1. rubidium strontium niobium oxide (RbSrNb2O6) (space group P4/mmm): r2SCAN+DMFT on the frontier bands at 600 K instantaneous m_loc along one axis (DMFT, frontier bands) 0.70 Bohr magnetons
2. Na2RhTeO6 (space group R3), bands: r2scan, kelvin: 600: r2SCAN+DMFT on the frontier bands at 600 K instantaneous m_loc along one axis (DMFT, frontier bands) 1 Bohr magnetons
3. titanium technetium oxide (TiTcO4) (space group I41md), bands: r2scan, kelvin: 600: r2SCAN+DMFT on the frontier bands at 600 K instantaneous m_loc along one axis (DMFT, frontier bands) 2.93 Bohr magnetons
4. barium hafnium niobium oxide (Ba2HfNbO6) (space group Fm-3m), bands: r2scan, kelvin: 600: r2SCAN+DMFT on the frontier bands at 600 K instantaneous m_loc along one axis (DMFT, frontier bands) 1 Bohr magnetons
5. RbTc2O3F3 (space group Fdd2), bands: r2scan, kelvin: 600: r2SCAN+DMFT on the frontier bands at 600 K instantaneous m_loc along one axis (DMFT, frontier bands) 2.93 Bohr magnetons
6. LaCrOS2 (space group Pnma): PBEsol+DMFT on the frontier bands at 600 K, paramagnetic instantaneous m_loc along one axis (DMFT, frontier bands) 2.99 Bohr magnetons, frontier-band DMFT gap in the paramagnetic phase 2.8 eV, frontier-band DMFT long-time local moment 3 Bohr magnetons
7. strontium manganese oxide (SrMn2O4) (space group Ama2), bands: r2scan, kelvin: 600: r2SCAN+DMFT on the frontier bands at 600 K instantaneous m_loc along one axis (DMFT, frontier bands) 3.98 Bohr magnetons
8. BaCrTeO6 (space group Cc), bands: r2scan, kelvin: 600: r2SCAN+DMFT on the frontier bands at 600 K instantaneous m_loc along one axis (DMFT, frontier bands) 2 Bohr magnetons
9. rubidium vanadium chloride (Rb2VCl6) (space group I4/mmm), bands: r2scan, kelvin: 600: r2SCAN+DMFT on the frontier bands at 600 K instantaneous m_loc along one axis (DMFT, frontier bands) 1 Bohr magnetons
10. lithium cobalt titanium oxide (Li4CoTiO6) (space group P2/m), bands: r2scan, kelvin: 600: r2SCAN+DMFT on the frontier bands at 600 K instantaneous m_loc along one axis (DMFT, frontier bands) 1.01 Bohr magnetons